Within HSE, L10 NiFe in P4/mmm (+2.25% shear strain between [100] and [001]) is found to have a calculated bandgap energy of 0.00 eV.
Within HSE12s, B2PSb in No. 156 is found to have a calculated direct band gap of 1.227 eV.